Simulation summary

According to HISS, O-site vacancy in 1:2 In:Ga amorphous oxide (cation atomic ratio) (remark: a learned potential made the glass; not checked against measurements) has a spread (σ) between samples of the long-range migration energy barrier from the most stable site, charge +2 of 0.34 eV.
According to DD-PBE0, H interstitial in 2:1:1 (In:Ga:Zn) amorphous In-Ga-Zn oxide (remark: a learned potential made the glass; the activation energy is too high, to judge by measurements) has a spread (σ) between samples of the long-range migration energy barrier from the most stable site, charge +1 of 0.18 eV.